PdSrF₆ (R-3, rhombohedral), neutral Sr self-interstitial, 32 atoms per supercell, pure elements as reference | MACE-MPA-0 (machine-learned potential) | defect formation energy: -7.2 eV
Ti3CuZn2 (P4/mmm), (110) surface, 5.9 Å film | HSE06 | calculated bandgap: 0.0 eV
Nb₂HfK₃O₉ (P-3m1, trigonal), neutral Nb self-interstitial, 30-atom host supercell | PBEsol | DOS within ~0.4 eV of E_F: 0.216 states/eV per atom
C49 HfGe₂ | WC | DOS within ~0.2 eV of E_F: 0.294 states/eV per atom
NiIr₃La₂P₄ (P-4m2, tetragonal), neutral vacant La site, 40 atoms per supercell, pure elements as reference | r2SCAN-L (remark: doubtful: it includes the strain energy of another functional's geometry) | defect formation energy: 4.7 eV
VZrN₂ (I4₁/amd, tetragonal), substitutional Fe on the vanadium site, substitution level 1/8 | MACE-MPA-0 (machine-learned potential) (remark: not the ground state) | substitution energy: 1.8 eV
Ni₄Pd (100) surface (C2/m, monoclinic), 10.8 Å thick film | PBEsol | E_surf: 2.3 J m⁻²
MnScGe (001) surface (P4/nmm, tetragonal), 13.4 Å thick film | HSE03 (remark: doubtful: it includes the strain energy of another functional's geometry) | E_surf: 1.1 J m⁻²
Ge₃Si₂C (11-20) surface (P3m1, trigonal), 9.3 Å thick film | r2SCAN | VBM depth below vacuum: 4.7 eV
GaAl4AsSb4 (R3m), (11-20) surface, 6.4 Å film | HISS | VBM depth below vacuum: 5.6 eV
tetragonal LaVO4 (I41/amd), H substituting for O, 3.12% H | TASK | net μ_spin per cell: 1 Bohr magnetons | maximum local spin moment: 1.013 Bohr magnetons
V₂NbTaN₄ (P-6m2, hexagonal), substitutional C on the N site (next to 3 Ta and 3 V), substitution level 1/16 | r2SCAN | length of lattice vector a: 2.884 Å | lattice constant c: 10.71 Å | average nearest-neighbor distance at the 6-coordinate dopant site: 2.127 Å | volume change per atom: 0.268 %
Co₂Fe₃Mn (010) surface (Cmmm, orthorhombic), 11.9 Å thick film | HSE06 | WF: 4.4 eV
Cu2HgSiSe4 (I-42m), neutral Hg interstitial, 32-atom cell, from the pure elements | HSE06 (remark: doubtful: it includes the strain energy of another functional's geometry) | defect formation energy: 3.3 eV
Y8FeGa2 (C2/m), (110) surface, 9.5 Å film | r2SCAN | DOS within ~0.2 eV of E_F: 1.109 states/eV per atom
W₂V₁₁ (R-3m, rhombohedral), neutral vacant W site, 52-atom host supercell | PBEsol | DOS within ~0.4 eV of E_F: 1.115 states/eV per atom
MoHf₂O₆ (P-1, triclinic), substitutional vanadium on the Mo site, substitution level 1/4 | HISS | calculated E_LUMO − E_HOMO: 1.948 eV | net μ_spin per cell: 7 Bohr magnetons | maximum local spin moment: 1.919 Bohr magnetons
Al₃InP₃As (R3m, rhombohedral), neutral vacant In site, 32-atom host supercell | BLYP (remark: doubtful: the moment doesn't fit the electron count, so bands are partly filled on this k-mesh) | net μ_spin per cell: 0.778 Bohr magnetons | maximum local spin moment: 0.615 Bohr magnetons
Na2SnBr4 (Cmmm), In substituting for Sn, 1 in 4 | SCAN+rVV10 | net μ_spin per cell: 1.001 Bohr magnetons | maximum local spin moment: 0.353 Bohr magnetons
VMoS₃Se (Pm, monoclinic) | HSE06+D3(BJ) | DOS within ~0.4 eV of E_F: 0.333 states/eV per atom
Ni₄YbP₂ (001) surface (P4₂/mnm, tetragonal), 7.1 Å thick film | r2SCAN | E_surf: 1.9 J m⁻²
BaO₂ (Cmce, orthorhombic), neutral vacant O site (site 2 of 2), 24-atom host supercell | HSE12s | calculated width of the largest electronic gap close to E_F: 4.542 eV | calculated E_LUMO − E_HOMO: 4.542 eV
Pd₂GeO₆ (C2/m, monoclinic), two-dimensional (2D) nanosheet, layer count 1 | r2SCAN+D3(BJ) | m_e*: 1.51 m₀
trigonal BaSi2 (P-3m1), Na substituting for Ba, 5.56% Na | r2SCAN | DOS within ~0.4 eV of E_F: 0.286 states/eV per atom